At the DFT (r2SCAN) level, BiNiON (P4/nmm) (remark: elastically unstable) shows a 11 component of the elastic stiffness tensor in Voigt notation of 168 GPa, a 12 component of the elastic stiffness tensor in Voigt notation of 83.6 GPa, a 13 component of the elastic stiffness tensor in Voigt notation of 51.6 GPa, a 33 component of the elastic stiffness tensor in Voigt notation of 161 GPa, a 44 component of the elastic stiffness tensor in Voigt notation of -18.3 GPa and a 66 component of the elastic stiffness tensor in Voigt notation of 61.6 GPa. At the DFT (r2SCAN) level, double perovskite Sr2CdTeO6 shows a 44 component of the elastic stiffness tensor in Voigt notation of 65.7 GPa, a 55 component of the elastic stiffness tensor in Voigt notation of 58.0 GPa, a 66 component of the elastic stiffness tensor in Voigt notation of 48.7 GPa, a 15 component of the elastic stiffness tensor in Voigt notation of 2.0 GPa, a 25 component of the elastic stiffness tensor in Voigt notation of -7.1 GPa and a 35 component of the elastic stiffness tensor in Voigt notation of 8.4 GPa. At the DFT (r2SCAN) level, Hf4C3P (R-3m) shows a 11 component of the elastic stiffness tensor in Voigt notation of 421 GPa, a 12 component of the elastic stiffness tensor in Voigt notation of 105 GPa, a 13 component of the elastic stiffness tensor in Voigt notation of 115 GPa, a 33 component of the elastic stiffness tensor in Voigt notation of 410 GPa, a 44 component of the elastic stiffness tensor in Voigt notation of 175 GPa and a 14 component of the elastic stiffness tensor in Voigt notation of -15.4 GPa. According to r²SCAN+U, Sr2Pb2CuFeO6 (Pmc21) has a 11 component of the elastic stiffness tensor in Voigt notation of 174 GPa, a 12 component of the elastic stiffness tensor in Voigt notation of 42.1 GPa, a 13 component of the elastic stiffness tensor in Voigt notation of 44.7 GPa, a 22 component of the elastic stiffness tensor in Voigt notation of 135 GPa, a 23 component of the elastic stiffness tensor in Voigt notation of 40.3 GPa and a 33 component of the elastic stiffness tensor in Voigt notation of 133 GPa. At the DFT (r2SCAN) level, CaPdZn2 (Cmcm) shows a 44 component of the elastic stiffness tensor in Voigt notation of 19.1 GPa, a 55 component of the elastic stiffness tensor in Voigt notation of 28.3 GPa and a 66 component of the elastic stiffness tensor in Voigt notation of 19.2 GPa. At the r²SCAN+U level, FeSc2SnO6 (P1) shows a 24 component of the elastic stiffness tensor in Voigt notation of 1.3 GPa, a 25 component of the elastic stiffness tensor in Voigt notation of 4.0 GPa, a 26 component of the elastic stiffness tensor in Voigt notation of -3.3 GPa, a 34 component of the elastic stiffness tensor in Voigt notation of -1.7 GPa, a 35 component of the elastic stiffness tensor in Voigt notation of 6.6 GPa and a 36 component of the elastic stiffness tensor in Voigt notation of -1.6 GPa. According to DFT (r2SCAN), SrMg3SiN4 (I41/a) has a 11 component of the elastic stiffness tensor in Voigt notation of 218 GPa, a 12 component of the elastic stiffness tensor in Voigt notation of 73.4 GPa, a 13 component of the elastic stiffness tensor in Voigt notation of 84.4 GPa, a 33 component of the elastic stiffness tensor in Voigt notation of 246 GPa, a 44 component of the elastic stiffness tensor in Voigt notation of 82.5 GPa and a 66 component of the elastic stiffness tensor in Voigt notation of 97.7 GPa. According to DFT (r2SCAN), Fe2Zn5 (P4/mbm) has a 11 component of the elastic stiffness tensor in Voigt notation of 200 GPa, a 12 component of the elastic stiffness tensor in Voigt notation of 59.0 GPa, a 13 component of the elastic stiffness tensor in Voigt notation of 38.8 GPa, a 33 component of the elastic stiffness tensor in Voigt notation of 267 GPa, a 44 component of the elastic stiffness tensor in Voigt notation of 33.4 GPa and a 66 component of the elastic stiffness tensor in Voigt notation of 51.5 GPa.